Simulation summary

Within HSE06+D3(BJ), C12F8AuN5O3 (C2, #5) is found to have a calculated electronic band gap of 2.9 eV.
Within WC, W2Cr5 (I4/mmm, #139) is found to have a DOS near E_F (about ±0.2 eV) of 0.707 states/eV per atom.
Within PBEsol, Ta2TiHfSi8 (P2, #3) (+6.75% [001]/[010] shear strain) is found to have a DOS near E_F (about ±0.4 eV) of 0.274 states/eV per atom, a strain energy E_s of 20.44 meV/atom and a tangential stress of 6.666 GPa.
Within AM05, Pb4Si3 (R3m, #160) is found to have a DOS near E_F (about ±0.4 eV) of 0.322 states/eV per atom.
Within PBEsol, Sn2Au3Ni6Pd (P-3m1, #164) is found to have a DOS near E_F (about ±0.4 eV) of 0.774 states/eV per atom.
Mn5RuFe4 (P4/mmm) was studied in PBEsol, where its average volume per atom equals 11 A^3/atom.
Within r²SCAN-L, Al5CoNbTi3 (P4mm, #99) ([001] axis strained by -3%, remaining dimensions unchanged) is found to have a calculated electronic band gap of 0.0 eV.
Within r2SCAN, ZrCu2Cs2Te4 (P1, #1) is found to have a total energy with respect to the C222 configuration with 100% unlike-atom pairs of 107.4 meV/atom.
VSeTe (P3m1) was studied in r2SCAN, where its DOS near E_F (about ±0.2 eV) equals 0.640 states/eV per atom, its mean Fermi velocity ⟨v_F⟩ equals 2.149 10⁵ m/s, its spin polarization P close to the Fermi level equals 78.70 % and its largest single-site spin moment (m_max) equals 1.469 μ_B.
Mg2Hg6S5Se3 (P3m1) (-2.4% biaxial strain in the (11-20) plane) was studied in PBEsol, where its strain energy E_s equals 6.174 meV/atom and its mean in-plane stress σ_∥ (positive = tensile) equals -1.538 GPa.
Within MACE-MPA-0 (machine-learned potential), Zn2Ni4HfGe (P4/mmm, #123) (remark: doubtful: it relaxed to a cell whose proportions differ from the given one's by over 8%) is found to have a polycrystalline shear modulus in the Voigt-Reuss-Hill approximation of 46.28 GPa, an aggregate Young's modulus Y (VRH) of 125.6 GPa, a C11 of 207.0 GPa, a C12 of 93.11 GPa, a C13 of 137.3 GPa and a C33 of 171.9 GPa.
Within r2SCAN, WTi4N5 (I4/mmm, #139) is found to have a formation enthalpy of -1.6 eV/atom.
Within SevenNet-0 (machine-learned potential), cesium tetrafluoromanganate(II) (Cs2MnF4) (I4/mmm, #139) is found to have an average volume per atom of 21 A^3/atom.
Within MACE-MPA-0 (machine-learned potential), La2As (I4/mmm, #139) is found to have a C44 of 29.30 GPa, a Poisson's ratio (Voigt–Reuss–Hill average) of 0.262, an aggregate compressional wave velocity V_P of 3.824 km/s, a speed of sound (shear waves, polycrystal) of 2.171 km/s and an elastic Debye temperature θ_D of 234.9 K.
A 2D sheet of zinc indium selenide (ZnIn2Se4) was studied in PBEsol, where its average nearest-neighbor distance ⟨d_NN⟩ equals 2.549 Å, its thickness d from the bottommost to the topmost atom equals 9.985 Å, its a-axis length equals 4.035 Å and its first-shell ⟨d⟩ at the Se site equals 2.580 Å.
AuPSe2 (Pm, #6) was studied in rev-vdW-DF2 (remark: without LO-TO splitting), where its highest-frequency Γ mode without LO–TO splitting equals 428 1/cm.
Within r²SCANh, Sb4Ta2O11 (P-1) is found to have a calculated direct band gap of 3.701 eV.
Ga2AgLiSe4 (I-4, #82) was studied in MACE-MPA-0 (machine-learned potential), where its formation enthalpy equals -0.7 eV/atom.
carbon dioxide (CO2) (P4_2/mnm, #136) (starting from the P41212 structure) was studied in HSE06 (remark: doubtful: it includes the strain energy of another functional's geometry), where its total energy with respect to the R-3c structure equals -1.98 meV/atom.
Within AFQMC, C4H6 (C2/m, #12) is found to have an atomisation energy per atom of 4.386 eV/atom.
Within PBEsol, Cd2Li2RbCsTe4 (C222, #21) is found to have a bulk elastic modulus of 20 GPa.
In3Cd2ZnTa (C2/m, #12) was studied in r²SCAN+rVV10, where its calculated electronic band gap equals 0.0 eV.
Within PET-OMat-S (machine-learned potential), YRuPt (Imma) is found to have a bulk elastic modulus of 155 GPa.
Within WC, WMo15 (Pm-3m) is found to have a calculated electronic band gap of 0.0 eV.